DFT results

a free-standing (001) film of 6 cation layers cut from polar orthorhombic (Pca21) ZrO2, polar axis c, 1×2 cell, with 2 × (OH⁻ added on the positive face and H⁺ added on the negative face), doped with 1 N for O and 1 F for O per 53 Å² cell, dopants in the outermost cation layer at the polarization's negative face by r2SCAN on r2SCAN+rVV10 geometries (remark: not checked against measurements) → N solution energy with HF and NH3 as sources and H2O as sink 0.132 eV per N